With PBEsol, we obtain for InGaNSb (Pmn21) an elastic Debye temperature of 263.9 K.